Computed values

ωB97M-V/SMD//B3LYP-D4 run on the intermediate in the aqueous cleavage of the Si-O bond of SiF2-O in the ring SiF2O(SiH2O) (a cluster model of strained SiO2) by water (helped by H3PO4), 3 further explicit waters, etchant at 1 mol/L, associative path; at this point: adduct finished: bond order (Wiberg) of the Si–O linkage to the departing fragment = 0.48, net atomic charge of the silicon centre from intrinsic atomic orbitals = 1.98 e, net atomic charge of the leaving O from IAO population analysis = -1.01 e
r2SCAN run on Ni substituting for Si at the tetragonal MoSi2(110)/Ti-terminated TiN(111) coincidence interface, one solute per 0.71 nm² of interface, lattice-matched at 4:9 surface cells with a 0.1° twist, mismatch strain of 0.9% and 0.6% taken up by TiN (remark: not checked against measurements; an idealized interface, with no sites tried inside the TiN; the conductor would break within itself first) finished: E_seg,FS (substitutional site in bulk MoSi2, solute on the MoSi2 fracture surface, negative if favourable) = -1.37 eV
HSE06 ΔSCF on r²SCAN geometries run on amorphous In-Ga-Zn oxide (In:Ga:Zn = 3:1:1), O atom (neighbours Ga at 1.83 Å (which has 4 O), Zn at 1.96 Å (3 O), In at 2.09 Å (5 O); 2.73 Å from the defect) at interstitial H (charge -1; as H on metal; nearest metals Zn at 1.6 Å, In at 1.9 Å, In at 3.0 Å, In at 3.4 Å and In at 3.5 Å) (remark: not checked against measurements; a learned potential made the glass; usually not the lowest form at this charge; without the cell's charged background, about 0.2 eV higher per unit of positive charge) finished: O 1s BE shift vs. mean O BE of the defect-free film = -0.33 eV
DD-PBE0 on HSE06 geometries run on 4H-SiC, pair made of Si on the C site and vanadium at the Si position, 4H polytype, charge -1, spin 1, on the quasi-cubic site of C and the quasi-cubic site of Si, about C3v symmetry, nucleus: V with 4 C at 2.00 to 2.42 Å and 4 Si at 2.28 to 2.65 Å, part of the defect and with the most spin finished: Voronoi spin population of the atom = 1.636 electrons
LAK on r²SCAN geometries run on a-In–Ga–Zn–O with cation ratio In:Ga:Zn = 1:2:1, O atom (bonded to 2 Ga and 1 Zn; to 2 Ga and 2 Zn without the defect; 1.51 Å from the defect) at interstitial H (charge -1; as a hydroxyl; nearest metals Ga at 2.2 Å, Zn at 2.4 Å, Zn at 2.5 Å, Ga at 2.5 Å and Zn at 2.6 Å) (remark: such values missed their lab check; a learned potential made the glass; metals trap two of the electrons, and in HSE06 such forms are almost never as stable as charge +1; includes a lasting rearrangement of the glass) finished: C_Q(¹⁷O) = -4.28 MHz
r²SCAN + one-dimensional multiphonon theory with HSE06 coupling run on alpha-Al2O3 in R-3c, Pb at the Al position (Pb_Al), M_tot = 0 μ_B at q = +1, M_tot = 1 μ_B at q = 0 (remark: other routes probably dominate; such values missed their lab check badly, and real capture can be far faster) finished: electron-capture cross section of the +1 charge state at 300 K, direct multiphonon process = 9.7e-21 cm²
TASK on r²SCAN geometries run on crystalline GaAlAs2 (P-4m2) with 6.8×10²⁰ cm⁻³ of Se impurities at 3.12% As-site occupancy, periodically doped ordered alloy, neutral impurities, r2SCAN cell parameters from before doping, excluding SOC (remark: the same calculation in HSE06 missed its lab check; the sampled k-points may miss some valleys) finished: EF − EV = 2.456 eV, electron optical effective mass = 0.341 m0, bare free-carrier plasmon energy = 1.66 eV
r²SCAN + transition-state theory run on a-SnO2:H_i, independent structural model 1 with 156 atoms (remark: a learned potential made the glass; the activation energy is too high, to judge by measurements on In-Ga-Zn oxides) finished: log₁₀ Dq (cm² s⁻¹), q = +1, at 100 °C = -17.7, log₁₀ Dq (cm² s⁻¹), q = +1, at 200 °C = -14.3, log₁₀ Dq (cm² s⁻¹), q = +1, at 300 °C = -12.1, log₁₀ Dq (cm² s⁻¹), q = +1, at 400 °C = -10.6
r²SCAN+rVV10 run on β-phase Si3N4(0001) with mixed surface termination, 6.0 NH2 plus 6.0 NH per nm², etch step (*N)2(*NH)Si(NH2) + HF(g) → (*N)(*NH)SiF(NH2) + *NH (HF breaking the Si-N back bond (to *N)), 1.50 nm² surface cell (remark: this method missed its lab check on barriers; a higher saddle may lie on the way) finished: reverse activation energy = 1.20 eV
harmonic transition-state theory on r²SCAN+rVV10//rev-vdW-DF2 run on cyclo[CH(SiI2)CHCHCHCH](ads) → Cp(ads) + SiI2(ads) on tetragonal MoSi2(110) with Mo/Si termination (remark: the same calculation in rev-vdW-DF2 missed its lab check on barriers) finished: log10(k1/s⁻¹), forward step, T = 200 °C = 2.5, log10(k1/s⁻¹), forward step, T = 300 °C = 4.5, log10(k1/s⁻¹), forward step, T = 400 °C = 6.0, log10(k_rev/s⁻¹) at 300 °C, per site at unit coverages = 8.3
rev-vdW-DF2 run on HfO2(-111) (monoclinic, hydroxylated, terminal OH 2.3/nm², bridging OH 2.3/nm²), band of the bend of OH bonded to two Hf (mixed with the Si-O stretch of O bonded to Hf and Si; the higher in wavenumber of 2 such; one mode per cell) at the reacting site after the step O-H* + SiMe3Cl → O-SiMe3* + HCl, cell area 1.3 nm² (remark: such values missed their lab check in r2SCAN+rVV10; the product may have lower forms) finished: harmonic frequency = 975 cm^-1
LAK on r²SCAN geometries run on a-In–Ga–Zn–O with cation ratio In:Ga:Zn = 2:1:2, O atom (bonded to 1 In, 1 Ga and 1 Zn; 3.23 Å from the defect) at interstitial H (charge +1; as a hydroxyl; nearest metals Ga at 2.5 Å, Ga at 2.5 Å, Zn at 2.6 Å, In at 2.7 Å and In at 2.7 Å) (remark: such values missed their lab check; a learned potential made the glass; includes a lasting rearrangement of the glass) finished: C_Q(¹⁷O) = 4.77 MHz
HSE06 run on C-on-O substitutional defect near the amorphous SiO2/amorphous InGaZnO4 heterointerface, within non-crystalline InGaZnO4, 2.5 Å from interface no. 2 (remark: one site in one model; shallow levels aren't counted; includes a wider rearrangement of the stack) finished: preferred charge state for a Fermi level at the valence band top of amorphous InGaZnO4 = 6 e, q at EF = E_CBM of amorphous InGaZnO4 = 4 e
r2SCAN run on wurtzite GaN in P63mc, Cd on Ga's site next to Si on Ga's site, charge 0, C1 symmetry, local vibrational mode: the 6th highest of 10 found about its light atoms, mostly of atoms other than the defect's Si, in a phonon gap (remark: the defect has a further local mode, which wasn't calculated) finished: fraction of the mode's kinetic energy on one N atom 1.79 Å from the defect Si atom = 0.18, largest single-atom fractional contribution to the kinetic energy of the mode among 4 nearby nitrogen atoms = 0.16, proportion of the vibrational mode's kinetic energy carried by an N neighbour 1.78 Å away from the Si of the defect (greater share of 2 such neighbours) = 0.12, mode kinetic energy fraction on the 2nd-largest contributor of 4 nearby N atoms = 0.09, fractional contribution to the mode's kinetic energy from the smaller contributor of 2 nitrogen atoms 1.78 Å from the defect's silicon = 0.08, squared amplitude of the normalized mass-weighted eigenvector on a nearby N atom (3rd largest value among 4 such atoms) = 0.08
r²SCAN+rVV10 run on Ni(111) bearing 1.2 terrace I per nm², etch step *Ni + *I → NiI(g) (the Ni is an adatom, and takes I from the terrace), 0.83 nm² surface cell finished: Bader charge of the reacting I at the TS = -0.29 e
r²SCAN+rVV10 run on amorphous SiO_x (x = 1.5) in a supercell of composition Si44O66, reaction Si-Si + HCl → Si-Cl + H-Si of one molecule with one Si-Si bond, at one 2.42 Å bond picked for a low product, with the attacked Si bonded to 2 O and 2 Si, and the leaving Si to 2 O and 2 Si at angles of 102°, 111° and 117° to the bond, in the product (remark: the glass is a bond-switching model) finished: q_Bader(attacked Si) = 2.10 e, AIM charge on the departing silicon atom = 2.28 e, Bader charge on the Cl atom of the molecule = -0.75 e, Bader charge of the transferred hydrogen = -0.66 e
harmonic transition-state theory on RPBE//rev-vdW-DF2 run on I2* dissociation into 2 I* on the Al/Ni-terminated NiAl(110) surface (remark: no saddle, as the path falls straight to the products; a reactant or product has no intact minimum) finished: log10(k_rev/s⁻¹) at 300 °C, per site at unit coverages = -1.1
LDA on PBEsol geometries run on Al in Fm-3m, tin atoms randomly occupying aluminum lattice sites, 5.8 for every 100 atomic sites of the perfect crystal finished: DOS at EF = 0.42 states/(eV atom)
r²SCAN+rVV10 + harmonic transition-state theory on rescaled r²SCAN geometries and vibrations run on TiC in Fm-3m, He migration by the interstitial mechanism, at rest He takes a site of C and pushes that atom out, under 1 bar of He, as if the solution stayed dilute and no compound formed (remark: not checked against measurements; reaching this path from the most stable site may cost more) finished: common logarithm of the permeability coefficient in atoms per metre per second at 100 °C = -66.1, common logarithm of the permeability coefficient in atoms per metre per second at 400 °C = -29.4, common logarithm of the permeability coefficient in atoms per metre per second at 800 °C = -12.4
r²SCAN+rVV10 run on a single Al adatom on monolayer h-BN under 1.5% of biaxial tension finished: shortest distance to an N atom at the most stable adsorption site = 2.52 Å, adatom height at the lowest-energy site, relative to the outermost atom of the clean surface = 2.58 Å, net Bader charge at the lowest-energy adsorption site = 0.19 e, absolute value of the Hirshfeld-projected spin moment on the adatom, most stable site = 0.66 μ_B
r²SCAN+rVV10//rev-vdW-DF2 run on HCOOH* dissociation into HCO* and OH* on Cl-precovered Ir(111) (7.8 Cl/nm²), surface cell area 1.03 nm² (remark: the same calculation in rev-vdW-DF2 missed its lab check on clean surfaces' barriers; the layer rearranges into a higher form than its reference, and a lower one may exist; the search may have missed a lower arrangement of the layer; it binds differently on the clean surface) finished: ETS(covered) − ETS(clean), both relative to the gas phase = 1.28 eV
r2SCAN run on (100)-oriented CuAl2 surface in I4/mcm, C16 structure, 18.0 Å slab, relaxed in the 1×1 cell, a cut that shares one atomic plane's atoms between the two sides, with Al outermost on both sides, on one of the slab's two faces, for the outermost Al atom finished: minimum Al–Cu separation (smallest of its 2 different values) = 2.396 Å, longer of the 2 distinct Al–Cu nearest-neighbour distances = 2.527 Å
r2SCAN run on amorphous In-Zn oxide (In:Zn = 1:2), Zn atom (bonded to 4 O; 3.59 Å from the defect) at interstitial H (charge -1; as a hydroxyl; nearest metals Zn at 2.3 Å, Zn at 2.4 Å, In at 2.8 Å, Zn at 3.0 Å and In at 3.0 Å) (remark: not checked against measurements; a learned potential made the glass; it may ionize in a larger cell; metals trap two of the electrons, and in HSE06 such forms are almost never as stable as charge +1; without the cell's charged background, about 0.2 eV higher per unit of positive charge; with the core hole its sign may differ) finished: initial-state ΔBE(Zn 1s) vs. the Zn mean in the defect-free film = -0.22 eV, Zn 1s binding energy shift without final-state effects, relative to the same atom in the absence of the defect = -0.01 eV
r²SCAN+rVV10 run on (Zn, Sn)-codoped w-GaN with Zn on 16.7% and Sn on 16.7% of cation sites, fully relaxed, single Ga32Zn8Sn8N48 SQS finished: average Bader charge of Zn = 1.11 e